Calculated properties

1. Zr2TiCo2Si3 (Cmc21): GGA-PBEsol energy of formation -0.91 eV per atom
2. orthorhombic Au1 Ga1 Zr1(110) surface (Pnma, orthorhombic), t_film = 6.9 Å: GGA-PBEsol density of states within about 0.2 eV of the Fermi level 0.642 states/eV per atom
3. tetragonal Cd1 Mg2 O4 Zn1(100) surface (I4̄2m, tetragonal), t_film = 4.7 Å: vdW-DF2 (remark: doubtful: it includes the strain energy of another functional's geometry) surface energy 2.16 J/m²
4. trigonal Mo6 Nb1 Ta1 Ti1 (P312, trigonal): GGA-PBEsol density of states within about 0.4 eV of the Fermi level 0.703 states/eV per atom, energy of mixing from TiTa2Mo6 and TiNb2Mo6 in the P-31m structure 0.249 meV/atom
5. ScPd2Cu (I4/mmm), (100) surface, 8.0 Å film: LDA work function 4.05 eV
6. tetragonal Al1 Ga2 Ir3 (P4/mmm, tetragonal): PET-MAD-S 1.6 (machine-learned potential) shear modulus (Hill average) 85.32 GPa, Young's modulus (Hill average) 224.8 GPa, elastic constant C11 295.6 GPa, elastic constant C12 160.1 GPa, elastic constant C13 162.3 GPa, elastic constant C33 288.3 GPa
7. orthorhombic Cl1 O1 Sc1 (Pmmn, orthorhombic), two-dimensional (2D) nanosheet, N = 2 layers: r2SCAN+D3(BJ) ionization potential 8.70 eV
8. orthorhombic Al2 Au1 Zr1(010) surface (Cmcm, orthorhombic), t_film = 15.3 Å: HISS calculated band gap 0.00 eV
9. rhombohedral Cd1 Hg3 Se8 Sn4 (R3m, rhombohedral): HSE06+D3 energy of mixing from SnHgSe2 and SnCdSe2 in the R3m structure 0.674 meV/atom
10. Mn6CN2 (P-31m), Cl substituting for N, 1 in 6: HSE density of states within about 0.4 eV of the Fermi level 0.358 states/eV per atom, spin polarisation near the Fermi level -29.48 %, net spin moment of the cell 60.54 μB, largest spin moment on one atom 3.355 μB
11. orthorhombic Eu1 Hf1 S3(001) surface (Pnma, orthorhombic), t_film = 12.9 Å: HISS (remark: doubtful: this k-mesh is coarse for a metal) ionization potential 5.85 eV
12. orthorhombic H4 Mg1 Sr1(010) surface (Cmc2₁, orthorhombic), t_film = 13.3 Å: PBEsol+D3(BJ) electron affinity 2.20 eV